Crystal; Space group; Theory; Bulk elastic modulus [GPa]
alpha-lithium metaaluminate; -; DFT (r2SCAN); 156
Al3Cu6Sc2Y; C2/m, monoclinic; DFT (r2SCAN); 112
double perovskite FeCoLa2O6; R-3, rhombohedral; r2SCAN+U; 179
MoTi7Lu15LiO40; P1, triclinic; DFT (r2SCAN); 128
Cu2KPS4; Pmn2_1, orthorhombic; DFT (r2SCAN); 21
MgPo (magnesium polonide); F-43m, cubic; r2SCAN+rVV10; 33
AgTi2N; P4/nmm, tetragonal; DFT (r2SCAN); 152
InSc2Ca2O2; I4/mmm, tetragonal; DFT (r2SCAN); 82